Sc₈Co₄SnSb₃ in Cm by PET-OMat-S (machine-learned potential) => bulk modulus 84 GPa
SnC in P6₃/mmc by revTPSS (remark: doubtful: it includes the strain energy of another functional's geometry) => formation energy 1.25 eV/atom
GdNiO2 in P4/mmm, at 8 GPa by PBEsol+U => density of states within about 0.2 eV of the Fermi level 0.306 states/eV per atom, mean Fermi velocity 5.083 10⁵ m/s, spin polarisation near the Fermi level 15.01 %, largest spin moment on one atom 6.876 μB
C₁₄H₁₀Br₄FeS₉ in P1̄, at 2 GPa by rVV10 => lowest optical phonon at the zone centre (negative if imaginary) 10.01 cm⁻¹
Y₂C in R3̄m by PBEsol => lattice constant a 3.562 Å, lattice constant c 18.27 Å, density 4.710 g/cm³, mean distance to the nearest neighbour 2.453 Å [measured: a = 3.617, c = 17.96 Å (anti-CdCl2 type)]
KSeO₄ in P1̄ by MACE-MPA-0+D3(BJ) (machine-learned potential) => shear modulus (Hill average) 10.38 GPa, Young's modulus (Hill average) 26.96 GPa, Poisson's ratio (Hill average) 0.299, longitudinal speed of sound in a polycrystal 3.511 km/s, transverse speed of sound in a polycrystal 1.879 km/s, elastic Debye temperature 242.3 K
PbSnS₂ in Amm2, (001) in-plane biaxial strain of +1%, no out-of-plane cell relaxation by LDA => energy relative to the unstrained cell 2.108 meV/atom, mean in-plane stress, positive in tension 1.500 GPa
Sn3GeO8 in Pmmm, +0.5% biaxial strain in the (010) plane by PBEsol => volume 11.6 Å³/atom
Zr₅S₈ in R3̄m by MACE-MPA-0 (machine-learned potential) => lowest optical phonon at the zone centre (negative if imaginary) 37.43 cm⁻¹
Ni₂Ag₃ in I4/mmm by r²SCAN => volume 14.6 Å³/atom
SrRhO₆I in P312 by PBEsol => hole mass (harmonic mean over directions) 2.672 m_e
PbZnS₂O₈ in P3̄ by PBEsol => lowest optical phonon at the zone centre (negative if imaginary) 13.87 cm⁻¹, mean electronic relative permittivity 3.380, long-wavelength refractive index (mean over directions) 1.838, birefringence (extraordinary less ordinary index) -0.042